DFT results

| Compound | Space group | System | Theory | Result |
|---|---|---|---|---|
| Pb$_{2}$ZrNbO$_{6}$ | #123 | - | PBE | ΔE$_{f}$ -2.20 eV per atom |
| GaBNP | #187 | - | rVV10 | harmonic average of the effective mass of holes over crystal directions 0.258 m_e |
| HfNI | - | sheet, +2% biaxial strain in its plane | rSCAN | calculated direct gap E$_{g}$,dir 2.418 eV |
| R8 germanium | - | biaxially strained by +3% in the (0001) plane | PBE | density of states N(E) averaged over approximately E$_{F}$ ± 0.2 eV 0.159 states/eV per atom; strain energy E$_{s}$ 14.84 meV atom⁻¹; half-trace of the in-plane stress tensor (compression negative) 3.429 GPa |